First-principles data

Task: estimate the HSE06 on r2SCAN geometries result for an O atom (bonded to 2 In and 2 Ga; 3.09 Å from the defect) at interstitial H (charge +1; as a hydroxyl; nearest metals Zn at 2.3 Å, In at 2.6 Å, Ga at 2.6 Å, Zn at 2.7 Å and In at 3.0 Å) in amorphous InGaZnO4 (cooled at 270 K/ps) (remark: such values missed their lab check; a learned potential made the glass).
Answer: nuclear quadrupole coupling constant C_Q of ¹⁷O 3.03 MHz